a (1 1 0)-oriented ordered Ga0.5Al0.5N surface (space group P4/mmm) (18.6 Å slab) was studied in BLYP, where its ionization potential equals 4.22 eV.
a (1 1 0)-oriented ordered Sc0.8Al0.2N surface (space group I4/mmm) (4.5 Å slab) was studied in GGA-PBE, where its ionization potential equals 3.46 eV.